DFT results

formula & space group & system & method & remark & result \\
\hline
InGaZnO4 & P2/m & Al on Zn's site next to interstitial O, with its cations ordered, net spin 1 μB at charge 0 and 0 μB at charge -1 & DD-r2SCAN + one-dimensional multiphonon theory with HSE06 coupling & one charge is never the lowest (negative U); other routes probably dominate; such values missed their lab check badly, and real capture can be far faster & direct multiphonon capture cross-section at 300 K (hole capture at charge -1) 8.7e-19 cm² \\
4H-SiC & P63mc & interstitial C next to interstitial O, net spin 0 μB at charge 0 and 1 μB at charge -1, in a metastable form at charge 0 & HSE06 + one-dimensional multiphonon theory & other routes probably dominate; such values missed their lab check badly, and real capture can be far faster & direct multiphonon capture cross-section at 300 K (hole capture at charge -1) 2.7e-20 cm²; direct multiphonon capture cross-section at 150 K (hole capture at charge -1) 3.6e-20 cm²; direct multiphonon capture cross-section at 450 K (hole capture at charge -1) 4.2e-20 cm²; direct multiphonon capture coefficient at 300 K (hole capture at charge -1) 2.5e-13 cm³/s; activation energy of the capture cross-section near 300 K (hole capture at charge -1) 0.01 eV \\
argutite (germanium dioxide) & - & iron on the germanium site, total magnetic moment 4 μB for q = 0 and 5 μB for q = -1, metastable configuration at q = 0 & HISS + one-dimensional multiphonon theory with HSE06 coupling & other routes probably dominate; such values missed their lab check badly, and real capture can be far faster & direct multiphonon capture cross-section at 300 K (hole capture at charge -1) 3.6e-21 cm² \\
rutile SnO2 & P42/mnm & Cr on Sn's site, net spin 1 μB at charge +1 and 2 μB at charge 0 & HSE06 + one-dimensional multiphonon theory & the spin is unsure; other routes probably dominate; such values missed their lab check badly, and real capture can be far faster & direct multiphonon capture cross-section at 300 K (electron capture at charge +1) 2.2e-24 cm²; direct multiphonon capture cross-section at 450 K (electron capture at charge +1) 1.6e-23 cm²; direct multiphonon capture coefficient at 300 K (electron capture at charge +1) 5.5e-17 cm³/s; activation energy of the capture cross-section near 300 K (electron capture at charge +1) 0.11 eV; direct multiphonon capture cross-section at 300 K (hole capture at charge 0) 1.3e-18 cm²; direct multiphonon capture cross-section at 150 K (hole capture at charge 0) 1.7e-18 cm² \\
diamond cubic silicon & No. 227 & germanium on a lattice site paired with platinum on a lattice site, N↑ − N↓ equivalent to 1 μB at q = +1 and 0 μB at q = 0 & r2SCAN + one-dimensional multiphonon theory with HSE06 coupling & the spin is unsure; the pair isn't bound at some charges; the carrier changes its orbital on the way; from an extrapolated curve; such values missed their lab check badly, and real capture can be far faster & direct multiphonon capture cross-section at 300 K (hole capture at charge 0) 3.6e-15 cm² \\
zinc-blende ZnS & - & chromium on the zinc site, N↑ − N↓ equivalent to 3 μB at q = +1 and 4 μB at q = 0 & HISS + one-dimensional multiphonon theory with HSE06 coupling & such values missed their lab check badly, and real capture can be far faster & direct multiphonon capture cross-section at 300 K (hole capture at charge 0) 2.7e-15 cm² \\
cubic Y2O3 & Ia-3 & Sb on Y's site, on the Y site with 6 O neighbours at a mean 2.28 Å, net spin 0 μB at charge 0 and 1 μB at charge -1, in a metastable form at charge -1 & HSE06 + one-dimensional multiphonon theory & one charge is never the lowest (negative U); the carrier changes its orbital on the way; from an extrapolated curve; other routes probably dominate; such values missed their lab check badly, and real capture can be far faster & direct multiphonon capture cross-section at 300 K (electron capture at charge 0) 3.9e-19 cm²; direct multiphonon capture cross-section at 150 K (electron capture at charge 0) 1.1e-20 cm²; direct multiphonon capture cross-section at 450 K (electron capture at charge 0) 1.6e-18 cm²; direct multiphonon capture coefficient at 300 K (electron capture at charge 0) 6.3e-12 cm³/s; activation energy of the capture cross-section near 300 K (electron capture at charge 0) 0.11 eV \\
zinc-blende gallium arsenide & No. 216 & gold on the gallium site, N↑ − N↓ equivalent to 1 μB at q = -1 and 0 μB at q = -2 & r2SCAN + one-dimensional multiphonon theory with HSE06 coupling & other routes probably dominate; such values missed their lab check badly, and real capture can be far faster & direct multiphonon capture cross-section at 300 K (electron capture at charge -1) 2.2e-18 cm² \\
antiferrodistortive strontium titanate & - & rhenium on the titanium site, N↑ − N↓ equivalent to 1 μB at q = +2 and 2 μB at q = +1 & r2SCAN + one-dimensional multiphonon theory with HSE06 coupling & the carrier changes its orbital on the way; depends on the cell's size; may include a distortion of the host itself; from an extrapolated curve; such values missed their lab check badly, and real capture can be far faster & direct multiphonon capture cross-section at 300 K (electron capture at charge +2) 8.3e-15 cm²; direct multiphonon capture cross-section at 300 K (hole capture at charge +1) 1.8e-19 cm² \\
bixbyite indium oxide & - & zinc on the indium site, 6-coordinate In site, mean In–O bond length 2.19 Å, spin-only moments 2 μB (charge +1) and 1 μB (charge 0) & HSE06 + one-dimensional multiphonon theory & the same atoms are lower as another defect; from an extrapolated curve; other routes probably dominate; such values missed their lab check badly, and real capture can be far faster & direct multiphonon capture cross-section at 300 K (electron capture at charge +1) 2.7e-17 cm²; direct multiphonon capture cross-section at 150 K (electron capture at charge +1) 7.8e-18 cm²; direct multiphonon capture cross-section at 450 K (electron capture at charge +1) 7e-17 cm²; direct multiphonon capture coefficient at 300 K (electron capture at charge +1) 6.7e-10 cm³/s; activation energy of the capture cross-section near 300 K (electron capture at charge +1) 0.06 eV \\
HfZrO4 & Pc & Ge on Hf's site, net spin 0 μB at charge 0 and 1 μB at charge -1 & r2SCAN + one-dimensional multiphonon theory with HSE06 coupling & one charge is never the lowest (negative U); one vibration describes it poorly; from an extrapolated curve; such values missed their lab check badly, and real capture can be far faster & direct multiphonon capture cross-section at 300 K (electron capture at charge 0) 1.7e-16 cm² \\
wurtzite zinc oxide & - & silver on the zinc site paired with an oxygen vacancy, N↑ − N↓ equivalent to 1 μB at q = 0 and 0 μB at q = -1 & r2SCAN + one-dimensional multiphonon theory with HSE06 coupling & one charge is never the lowest (negative U); from an extrapolated curve; other routes probably dominate; such values missed their lab check badly, and real capture can be far faster & direct multiphonon capture cross-section at 300 K (hole capture at charge -1) 7.8e-16 cm² \\